## N absorbed interstitially just beneath the RhAl(110) surface with Al/Rh termination, 1.3 nitrogen atoms per nm², in the most stable of the sites lying 2.15 to 4.3 Å under the surface
RPBE on rescaled rev-vdW-DF2 geometries results
remark: the same calculation in rev-vdW-DF2 missed its lab check on pure metals
nitrogen absorption energy (gas reference: NH$_3$ minus 3/2 H$_2$, negative for exothermic uptake): 3.88 eV
energy difference ΔE with respect to N at the surface adsorption site: 2.42 eV

## subsurface F interstitial in tetragonal MoSi$_2$(110), Mo/Si-terminated, 1.9 fluorine atoms per nm², in the most stable of the sites lying 2.15 to 4.3 Å under the surface
r²SCAN+rVV10 on rescaled rev-vdW-DF2 geometries results
remark: the same calculation in rev-vdW-DF2 missed its lab check on pure metals; metastable, as a structure with a displaced host atom lies over 1 eV lower
reaction energy for HF(g) → F(absorbed) + ½ H$_2$(g) (negative if exothermic): 4.70 eV
energy difference ΔE with respect to F at the surface adsorption site: 5.80 eV

## subsurface interstitial C under the Ni-terminated δ-Ni$_2$Si(100) surface, lattice parameters ordered b < a < c, 1.9 atoms nm⁻² C, minimum-energy site at most 2.15 Å deep
rev-vdW-DF2 results
remark: this method missed its lab check on pure metals; the clean slab may be magnetic
absorption energy (C referenced to gas-phase CH$_4$ − 2 H$_2$, negative = exothermic): 2.84 eV

## subsurface Si interstitial in Al-terminated γ-TiAl(110), indices of the four-atom cell, 1.5 Si atoms/nm², most stable site up to 2.15 Å deep
rev-vdW-DF2 results
remark: this method missed its lab check on pure metals; a whole plane shifted sideways, so it may depend on the slab's size; metastable, as a structure with a displaced host atom lies over 1 eV lower
absorption energy (Si taken from solid Si, negative if exothermic): 1.98 eV

## atomic boron occupying a subsurface interstice of the stepped Rh(211) facet, 1.4 boron atoms per nm², in the most stable of the sites lying 2.15 to 4.3 Å under the surface
RPBE on rescaled rev-vdW-DF2 geometries results
remark: the same calculation in rev-vdW-DF2 missed its lab check on pure metals
boron absorption energy (gas reference: BH$_3$ minus 3/2 H$_2$, negative for exothermic uptake): -1.10 eV
energy difference ΔE with respect to B at the surface adsorption site: 0.79 eV